| Compound | Theory | Remark | Enthalpy change for the reaction at 298 K [kJ mol⁻¹] |
|---|---|---|---|
| the gas-phase reaction SiI3OCH(CH2N(CH3)2)(CH3) → SiIOCH(CH2N(CH3)2)(CH3) + I2 | r²SCAN+rVV10//PBE0-D3(BJ) | not checked against measurements | 224.6 |